First-principles data

Y3Mg7 in C2/m
functional: DFT (r2SCAN)
average Bader volume per Y atom: 23.7 Å3
average Bader volume per Mg atom: 26.4 Å3

Ag2SnTe3 in Fdd2
functional: r²SCAN+rVV10
average Bader volume per Ag atom: 25.3 Å3
average Bader volume per Sn atom: 26.8 Å3
average Bader volume per Te atom: 39.9 Å3

C15H12N10O2 in P-1
functional: r²SCAN+rVV10
average Bader volume per C atom: 8.8 Å3
average Bader volume per H atom: 5.1 Å3
average Bader volume per O atom: 17.6 Å3
average Bader volume per N atom: 14.5 Å3

NbFePt4 in C2/m
functional: DFT (r2SCAN)
average Bader volume per Nb atom: 11.8 Å3
average Bader volume per Fe atom: 10.4 Å3
average Bader volume per Pt atom: 17.2 Å3

MnNiRhSn in I-4m2
functional: DFT (r2SCAN)
average Bader volume per Mn atom: 11.1 Å3
average Bader volume per Ni atom: 13.1 Å3
average Bader volume per Rh atom: 17.9 Å3
average Bader volume per Sn atom: 16.3 Å3

Ba2Mn(AsO4)2 in P21/c
functional: r²SCAN+U
average Bader volume per Ba atom: 25.7 Å3
average Bader volume per Mn atom: 10.4 Å3
average Bader volume per As atom: 7.8 Å3
average Bader volume per O atom: 16.6 Å3

La6Co2Pd in P-31m
functional: r²SCAN+rVV10
average Bader volume per La atom: 34.6 Å3
average Bader volume per Co atom: 23.9 Å3
average Bader volume per Pd atom: 31.5 Å3

Ca2Ir4ZnAs3 in P-4m2
functional: DFT (r2SCAN)
average Bader volume per Ca atom: 12.9 Å3
average Bader volume per Ir atom: 22.0 Å3
average Bader volume per Zn atom: 12.4 Å3
average Bader volume per As atom: 17.0 Å3

Ba6AuAs2P in P21/c
functional: r²SCAN+rVV10
average Bader volume per Ba atom: 33.7 Å3
average Bader volume per Au atom: 52.3 Å3
average Bader volume per As atom: 50.5 Å3
average Bader volume per P atom: 43.4 Å3

ZrAg3In in Cmcm
functional: DFT (r2SCAN)
average Bader volume per Zr atom: 15.5 Å3
average Bader volume per Ag atom: 19.8 Å3
average Bader volume per In atom: 20.2 Å3

Ho3Si3O10F in P21/c
functional: DFT (r2SCAN)
average Bader volume per Ho atom: 12.9 Å3
average Bader volume per Si atom: 2.8 Å3
average Bader volume per O atom: 14.7 Å3
average Bader volume per F atom: 12.7 Å3

Ba3Ir4Zn2 in C2/m
functional: DFT (r2SCAN)
average Bader volume per Ba atom: 27.3 Å3
average Bader volume per Ir atom: 25.7 Å3
average Bader volume per Zn atom: 17.0 Å3